Task: estimate the rev-vdW-DF2 result for the reaction Cu(Me-amd)* + H* → Cu* + HMe-amd* on Cu(111) (HMe-amd: N,N'-dimethylacetamidine, Me-amd: N,N'-dimethylacetamidinate) (remark: this method puts whole depositions too far uphill).
Answer: reaction energy relative to isolated adsorbed species, without coadsorbate interactions 0.05 eV

Task: estimate the LAK on r²SCAN geometries result for diamond-cubic Ge (Fd-3m) with 3.12% of its atoms replaced by Bi (1.4×10²¹ cm⁻³) (periodic dopants in the neutral charge state, undoped r2SCAN lattice vectors, spin-orbit effects omitted, bottom of the conduction band taken at L) (remark: not checked against measurements; the sampled k-points may miss some valleys).
Answer: EF − E_CBM of the pure host at equal electron concentration with a homogeneous compensating background charge 0.483 eV

Q: What does ωB97M-V//ωB97X-D3(BJ) give for the reaction CrO₂(OH)₂⁺(g) → CrO(OH)₂(g) + O⁺(g) (remark: not checked against measurements; unsure, as CCSD(T) disagrees; the double hybrid and the other functionals disagree)?
A: The reaction energy for dissociation at 0 K is 6.51 eV.

Task: estimate the rev-vdW-DF2 result for CH₃CCH₂ surface species on a RuAl(100) slab with aluminum termination.
Answer: net Bader charge of the adsorbate -0.83 e, work-function difference between the surface with and without the adsorbate, one adsorbate per 1.07 nm² 0.33 eV and largest harmonic frequency of the adsorbed species 3023 1/cm

Q: What does CCSD(T)//ωB97X-D3(BJ) give for the gas-phase dissociative ionization e⁻ + CF3CHF → CF3CH⁺ (rearranged) + F + 2 e⁻ (parent molecule: 1,2,2,2-tetrafluoroethyl radical) (remark: not checked against measurements)?
A: The thermodynamic energy threshold E_thr at 0 K is 12.92 eV.

Task: estimate the rev-vdW-DF2//r²SCAN+rVV10 result for the removal of one surface atom as RuO3(g) on O-covered Ru(10-10) at a coverage of 6.5 O atoms/nm², starting from the clean surface (in-plane supercell area: 0.92 nm2) (remark: not checked against measurements; an upper bound; r2SCAN+rVV10's magnetism here may be an artefact).
Answer: E_removal (easiest site found, any ligands from the surface) 7.89 eV

Q: What does r²SCAN give for a freestanding 3.11-nm-thick (110)-oriented thin film of copper dialuminide (CuAl₂) (I4/mcm, no. 140) (29-layer slab, Al-terminated on both sides, outermost Al–Al interlayer spacing 1.35 Å before relaxation, transport along [001] at 300 K, projected onto atomic spheres)?
A: The layer-resolved ballistic conductance fraction (layer 19 from the top, Cu plane) is 7.8 %, the layer-resolved ballistic conductance fraction (layer 20 from the top, Al plane) is 1.5 %, the layer-resolved ballistic conductance fraction (layer 21 from the top, Al plane) is 3.1 %, the layer-resolved ballistic conductance fraction (layer 22 from the top, Al plane) is 1.5 %, the layer-resolved ballistic conductance fraction (layer 23 from the top, Cu plane) is 7.6 % and the layer-resolved ballistic conductance fraction (layer 24 from the top, Al plane) is 1.6 %.

Q: What does transition-state theory with Eckart tunneling on ωB97M-V//ωB97X-D3(BJ) give for the gas-phase oxidative addition RhH(CO)3 + NH3 → RhH2(NH2)(CO)3 (remark: this method missed its lab check on rates; may be far slower at low pressure)?
A: The high-pressure-limit log₁₀(reaction efficiency per collision) at 100 °C is -25.0, the high-pressure-limit log₁₀(reaction efficiency per collision) at 200 °C is -20.6, the high-pressure-limit log₁₀(reaction efficiency per collision) at 300 °C is -17.7 and the high-pressure-limit log₁₀(reaction efficiency per collision) at 400 °C is -15.6.

Task: estimate the scalar-relativistic PBE0 result for an isolated pair of neutral Fe and Ba atoms (lowest electronic state found, relative to the separate atoms) (remark: not checked against measurements).
Answer: interaction energy at a separation of 0.7 Å 668.4 eV, interaction energy at a separation of 0.8 Å 402.7 eV, interaction energy at a separation of 0.9 Å 241.1 eV, interaction energy at a separation of 1 Å 145.6 eV, interaction energy at a separation of 1.1 Å 89.48 eV and interaction energy at a separation of 1.2 Å 55.57 eV

Task: estimate the PBE0-D3(BJ)//ωB97X-D3(BJ) result for Zn(SH)⁻ formation by electron attachment to gas-phase ZnH(SH) with loss of a neutral hydrogen atom (remark: not checked against measurements).
Answer: thermodynamic energy threshold E_thr at 0 K 1.52 eV

Q: What does PBE0-D3(BJ) give for the gas-phase reaction InHI2 → InHI + I (remark: not checked against measurements)?
A: The reaction enthalpy for bond cleavage at 298 K is 268.9 kJ/mol and the reaction entropy ΔSr (298 K, 1 bar) is 133 J/(mol K).

Q: What does ωB97M-V//ωB97X-D3(BJ) give for the reactant complex (RC) for the ligand-exchange reaction IrF₆ + TiCl₄ → IrClF₅ + TiCl₃F in the gas phase (quartet spin state) (remark: not checked against measurements; strong spin-orbit coupling is left out)?
A: The enthalpy relative to the separated reactants at 298 K is -44.2 kJ/mol.

Task: estimate the CCSD(T)//PBE0-D3(BJ) result for the gas-phase reaction InH3 + HF → InH2F + H2 (remark: not checked against measurements; the barrier from the reactants' complex may be much higher).
Answer: one-step barrier height in enthalpy at 298 K with respect to the free reactants 19.2 kJ/mol

Task: estimate the PBEsol on rescaled r²SCAN geometries result for a freestanding 1.2-nm-thick (110)-oriented thin film of titanium nitride (TiN) (Fm-3m, no. 225) (conduction along [1-10] at 300 K, 8 atomic planes thick) (remark: not checked against measurements).
Answer: ballistic conductance per unit width G/W 11.7 G₀/nm, conductance per unit cross-section in the ballistic limit 0.764 ×10¹⁵ S/m², specific ballistic conductance (G/A) divided by its bulk value 0.602 and conductivity relative to bulk at the same constant relaxation time 0.336

Task: estimate the RPBE//r²SCAN+rVV10 result for initially bare a-Al₂O₃ with 7.2 HF adsorbed per nm² (in-plane supercell area: 1.11 nm2) (remark: a rebuilt layer, which a real surface needn't reach; one patch of a glass that a learned potential made).
Answer: vacuum level shift relative to the unmodified surface, referenced to the electrostatic potential deep in the slab 0.57 eV

Task: estimate the rev-vdW-DF2 on r²SCAN+rVV10 geometries result for one triplet O2 molecule in SiO₂ in a low-density amorphous state (bottleneck aperture in one simulation box, ringed by 8 Si and 8 O atoms, centered 2.37 Å from the closest atom of the empty glass, 2.59 Å O-to-O closest contact) (remark: not checked against measurements; the glass is a bond-switching model; the search can miss sites where the gas takes an electron or reacts).
Answer: bottleneck energy of the easiest permeation path through the glass, relative to the permeant in vacuum 0.41 eV and energy barrier for diffusion along the easiest path through the glass (highest point minus lowest-energy site) 0.62 eV